Calculated properties

| compound | space group | system | theory | result |
|---|---|---|---|---|
| ordered KCl0.5Br0.5 | R-3m | (0001) in-plane biaxial strain of +1.6% | MACE-MPA-0 (machine-learned potential) | energy relative to the unstrained cell 1.516 meV/atom; mean in-plane stress, positive in tension 0.431 GPa |
| LiAg3O2 (lithium silver oxide) | Ibam | (001) in-plane biaxial strain of +2.25%, no out-of-plane cell relaxation | PET-OMAD-S (machine-learned potential) | energy relative to the unstrained cell 6.821 meV/atom; mean in-plane stress, positive in tension 3.370 GPa |
| SrYCo4C4 (strontium yttrium cobalt carbide) | F222 | (001) in-plane biaxial strain of -3% | PET-OMat-S (machine-learned potential) | energy relative to the unstrained cell 15.29 meV/atom; mean in-plane stress, positive in tension -7.035 GPa |
| ordered Cd0.5Hg0.5Te | R3m | under uniaxial strain of +1.5% in the [0001] direction | Stillinger-Weber (force field) | energy relative to the unstrained cell 1.252 meV/atom; uniaxial stress, positive in tension 0.781 GPa |